{"formula": "MoHfSi₂C₄", "sg": "P3m1", "case": "(0001)-plane biaxial strain: -1%", "xc": "hybrid DFT (HSE06)", "calculated band-gap energy [eV]": 0.00}